Calculations on Ni(Me-amd)2 adsorbed on Ni/Si-terminated NiSi(111) precovered with 7.8 Ni per nm² (1.54 nm² cell, Me-amd: N,N'-dimethylacetamidinate) with optB88-vdW//rev-vdW-DF2 (remark: the same calculation in rev-vdW-DF2 missed its lab check on clean surfaces; the surface itself rearranges) yield an adsorption energy (negative values indicate binding) of -4.95 eV and a ΔΔE_ads vs. clean surface (positive = weaker binding) of 0.01 eV.